bare (0001)-oriented ruthenium surface, surface Ru atom (bonded to 9 Ru, and to C of the adsorbate; level with the adsorbate-free surface's top heavy atom; one of 3 alike) beside the adsorbed product of the step GaMe3 → GaMe2* + Me*, adsorbed at a surface density of 0.99 × 10¹⁴ per cm² by r2SCAN on r2SCAN+rVV10 geometries (remark: the product may have lower forms) => Bader charge of Ru (ground state) 0.06 e, Bader charge of Ru (with the core hole, counting its charge) -0.22 e
RuAl(110) (clean surface), surface Ru atom (bonded to 6 Al and 4 Ru, and to Cl of the adsorbate; 0.1 Å above the adsorbate-free surface's top heavy atom; one of 2 alike) beside adsorbed atomic Cl, adsorbed at a surface density of 1.00 × 10¹⁴ per cm² by r2SCAN on r2SCAN+rVV10 geometries => Bader charge of Ru (ground state) -1.50 e, Bader charge of Ru (with the core hole, counting its charge) -1.37 e